Computed values

Calculations on LuCu2 (Imma) with r²SCAN yield an elastic constant (C44) of 18.3 GPa, an elastic constant (C55) of 33.7 GPa and an elastic constant (C66) of 15.1 GPa.

Calculations on Mn2Ni3Rh3 (Pmmm) with r²SCAN yield an elastic constant (C44) of 133 GPa, an elastic constant (C55) of 137 GPa and an elastic constant (C66) of 126 GPa.

Calculations on Sc(OH)Br2·5H2O (P-1) with r²SCAN+rVV10 yield an elastic constant (C44) of 13.4 GPa, an elastic constant (C55) of 11.5 GPa, an elastic constant (C66) of 6.9 GPa, an elastic constant (C14) of 0.9 GPa, an elastic constant (C15) of -3.9 GPa and an elastic constant (C16) of -4.0 GPa.

With r²SCAN, we obtain for Y4HfN5 (I4) an elastic constant (C11) of 380 GPa, an elastic constant (C12) of 93.4 GPa, an elastic constant (C13) of 87.5 GPa, an elastic constant (C33) of 331 GPa, an elastic constant (C44) of 137 GPa and an elastic constant (C66) of 143 GPa.

Calculations on La3Cu2Si4 (C2/m) with r²SCAN yield an elastic constant (C44) of 69.2 GPa, an elastic constant (C55) of 58.4 GPa, an elastic constant (C66) of 67.0 GPa, an elastic constant (C15) of -13.3 GPa, an elastic constant (C25) of 4.5 GPa and an elastic constant (C35) of -13.8 GPa.

With r²SCAN, we obtain for Co6Al5Ge (Cmmm) an elastic constant (C44) of 149 GPa, an elastic constant (C55) of 148 GPa and an elastic constant (C66) of 99.8 GPa.

Calculations on Ba5In4 (C2/m) with r²SCAN yield an elastic constant (C44) of 12.4 GPa, an elastic constant (C55) of 5.4 GPa, an elastic constant (C66) of 13.9 GPa, an elastic constant (C15) of 2.0 GPa, an elastic constant (C25) of -0.7 GPa and an elastic constant (C35) of -0.5 GPa.

With r²SCAN, we obtain for Ca3NiZn3 (C2/m) an elastic constant (C46) of 2.7 GPa.

With r²SCAN, we obtain for SrFeZr2N4 (Cmcm) an elastic constant (C11) of 325 GPa, an elastic constant (C12) of 96.4 GPa, an elastic constant (C13) of 83.9 GPa, an elastic constant (C22) of 339 GPa, an elastic constant (C23) of 102 GPa and an elastic constant (C33) of 319 GPa.

With r²SCAN, we obtain for SrCu5Al7 (Imm2) an elastic constant (C44) of 65.2 GPa, an elastic constant (C55) of 73.6 GPa and an elastic constant (C66) of 75.6 GPa.

With r²SCAN, we obtain for MoPd4 (I4/m) an elastic constant (C11) of 308 GPa, an elastic constant (C12) of 155 GPa, an elastic constant (C13) of 187 GPa, an elastic constant (C33) of 296 GPa, an elastic constant (C44) of 117 GPa and an elastic constant (C66) of 88.1 GPa.

With r²SCAN, we obtain for La3Ti2O4N3 (I-4m2) an elastic constant (C11) of 305 GPa, an elastic constant (C12) of 126 GPa, an elastic constant (C13) of 129 GPa, an elastic constant (C33) of 285 GPa, an elastic constant (C44) of 102 GPa and an elastic constant (C66) of 110 GPa.